Simulation summary

Q: What does r²SCAN give for B4PAsSb2 [#121] (+1.5% biaxial strain in the (001) plane)?
A: The a is 5.021 Å, the unit cell dimension c is 9.897 Å, the mass per unit volume is 5.227 g cm⁻³, the nearest-neighbor distance averaged over all atoms is 2.094 Å, the shortest bond length from Sb to its first coordination sphere is 2.243 Å and the maximum first-shell Sb–neighbour separation r_max is 2.243 Å.

Q: What does LDA give for cadmium germanium nitride [#119]?
A: The heat of formation is 0.74 eV/atom.

Q: What does HSE06+D3(BJ) give for sulfur [#67]?
A: The calculated band gap is 1.44 eV.
Measurements on S (Fddd) find a band gap of 2.5 eV.

Task: estimate the PET-MAD-S 1.6 (machine-learned potential) result for YAu2Mg2 [#139].
Answer: lowest zone-center optical phonon frequency (negative if imaginary) 72.05 cm⁻¹

Q: What does GGA-PBEsol give for Ca4SnAs7 [#8]?
A: The transverse sound velocity v_t of the polycrystalline aggregate is 2.238 km s⁻¹ and the elastic-constant Debye temperature T_D is 263.4 K.

Task: estimate the optB88-vdW result for In3Ge [#139].
Answer: average Fermi velocity 9.937 10⁵ m/s

Q: What does r2SCAN+D3(BJ) give for ZrTiSnTe6 [#156]?
A: The volume is 30.2 Å^3/atom.

Q: What does MACE-MPA-0 (machine-learned potential) give for Co5Ga [Cmmm] (remark: without LO-TO splitting)?
A: The highest phonon wavenumber at q = 0 (without LO–TO splitting) is 233 cm⁻¹.